DFT results

Hf2Ir [I4/mcm] by AM05 => DOS near EF (about ±0.2 eV) 0.950 states/eV per atom
TiRh4Pt [F-43m, #216] by r2SCAN+rVV10 => DOS near EF (about ±0.2 eV) 1.454 states/eV per atom